Calculated properties

| formula | system | functional | remark | result |
|---|---|---|---|---|
| reaction Rh(cod)(Cp)* → Rh(cyclo[CCHCHCHCH])(cod)* + H* on Rh(111) precovered with 5.7 NH per nm² | 1.57 nm² cell, cod: 1,5-cyclooctadiene | r²SCAN+rVV10//rev-vdW-DF2 | the same calculation in rev-vdW-DF2 missed its lab check on clean surfaces' barriers; the slab's lower magnetic state isn't used | activation energy (E$_{a}$) relative to the adsorbed reactant state 0.75 eV |
| ligand dissociation Cu(P(CH$_{3}$)$_{3}$)* → Cu* + P(CH$_{3}$)$_{3}$* on the Al-terminated (001) face of θ-CuAl$_{2}$ | - | rev-vdW-DF2 | this method missed its lab check | activation energy (E$_{a}$) relative to the adsorbed reactant state 0.77 eV |
| reaction Al(N(CH3)2)(CH3)* → Al(N(CH3)2)* + CH3* on Mo(321) | - | optB88-vdW//rev-vdW-DF2 | the same calculation in rev-vdW-DF2 missed its lab check | activation energy (E$_{a}$) relative to the adsorbed reactant state 0.18 eV |
| Al(N(CH$_{3}$)$_{2}$)(Me-amd)* → Al(Me-amd)* + N(CH$_{3}$)$_{2}$* on the Al/Rh-terminated RhAl(110) surface | Me-amd: N,N'-dimethylacetamidinate | optB88-vdW//rev-vdW-DF2 | the same calculation in rev-vdW-DF2 missed its lab check | activation energy (E$_{a}$) relative to the adsorbed reactant state 0.93 eV |
| *CH3C(CH)N → *CH3C(C)N + *H over Co(0001) | - | optB88-vdW//rev-vdW-DF2 | the same calculation in rev-vdW-DF2 missed its lab check | activation energy (E$_{a}$) relative to the adsorbed reactant state 0.69 eV |
| dissociation of adsorbed Ru(C$_{2}$H$_{5}$) into Ru* and C$_{2}$H$_{5}$* on Ru(10$\bar{1}$5) | - | r²SCAN+rVV10//rev-vdW-DF2 | the same calculation in rev-vdW-DF2 missed its lab check | activation energy (E$_{a}$) relative to the adsorbed reactant state 0.58 eV |
| SiCl$_{3}$F(ads) → SiCl$_{2}$F(ads) + Cl(ads) on Si-terminated tetragonal WSi$_{2}$(112) | - | rev-vdW-DF2 | this method missed its lab check; DFT didn't follow the whole path; the saddle is mainly another motion than the bond's breaking | activation energy (E$_{a}$) relative to the adsorbed reactant state 0.33 eV; energy of the activated complex relative to the reactant in the gas phase -0.07 eV |
| the reaction Al(CH3)3I* → Al(CH3)3* + I* on Al/Sc-terminated Al3Sc(111) | - | r²SCAN+rVV10//rev-vdW-DF2 | the same calculation in rev-vdW-DF2 missed its lab check; an adsorbate has partly split | activation energy (E$_{a}$) relative to the adsorbed reactant state 0.09 eV |
| surface reaction Ir(cyclo[C(CH$_{2}$)CHCHCHCH])(cod)(ads) → Ir(cod)(ads) + cyclo[C(CH$_{2}$)CHCHCHCH](ads) on Ir(111) | cod: 1,5-cyclooctadiene | optB88-vdW//rev-vdW-DF2 | the same calculation in rev-vdW-DF2 missed its lab check | activation energy (E$_{a}$) relative to the adsorbed reactant state 0.41 eV |
| CNH$_{2}$* → CNH* + H* on W(110) | - | r²SCAN+rVV10//rev-vdW-DF2 | the same calculation in rev-vdW-DF2 missed its lab check | activation energy (E$_{a}$) relative to the adsorbed reactant state 1.19 eV |
| SiH$_{2}$Cl$_{2}$(ads) → SiH$_{2}$Cl(ads) + Cl(ads) on TiSi$_{2}$(111) (C54 phase, Si termination, Si precoverage 8.8 nm⁻²) | in-plane cell area 1.36 nm² | r²SCAN+rVV10//rev-vdW-DF2 | the same calculation in rev-vdW-DF2 missed its lab check on clean surfaces' barriers | activation energy (E$_{a}$) relative to the adsorbed reactant state 0.86 eV; reverse barrier referenced to the products adsorbed separately 1.39 eV; energy of the activated complex relative to the reactant in the gas phase 0.50 eV |
| surface reaction Al(CH$_{3}$CH(CH$_{2}$)CH$_{3}$)F$_{2}$(ads) → Al(CH$_{3}$CH(CH$_{2}$)CH$_{3}$)F(ads) + F(ads) on aluminum-terminated Al$_{3}$Ti(110) | - | optB88-vdW//rev-vdW-DF2 | the same calculation in rev-vdW-DF2 missed its lab check | activation energy (E$_{a}$) relative to the adsorbed reactant state 0.63 eV; energy of the activated complex relative to the reactant in the gas phase -1.42 eV |